DFT results

At the r²SCAN level, Ag₂Au₂Ba₂Ge₃Sn (C2, monoclinic) (remark: doubtful: the cell and its end members may not have kept one structure) shows an energy of mixing from BaAuAgGe2 and BaAuAgSn2 in the I-4m2 structure of -3.642 meV/atom.
At the r²SCAN level, Ba2Au2Ag2Sn3Ge (C2) (remark: doubtful: the cell and its end members may not have kept one structure) shows an energy of mixing from BaAuAgGe2 and BaAuAgSn2 in the I-4m2 structure of -7.712 meV/atom.